First-principles data

* In$_{3}$GaSbBi$_{3}$ (Pmm2), +0.5% uniaxial strain along [100]: vdW-DF-C09 calculated VBM–CBM gap 0.0 eV
* GaAlNAs (P3m1), on the lattice of GaAlNP: PBEsol mean nearest-neighbor separation 2.045 Å, mean distance between the arsenic site and the 4 closest atoms 2.315 Å
* Sn$_{3}$PtS$_{7}$Se (R3m): r²SCAN (remark: doubtful: it includes the strain energy of another functional's geometry) formation energy -0.5 eV per atom
* InBNP (P$\bar{6}$m2): rev-vdW-DF2 cell volume per atom 17 A^3/atom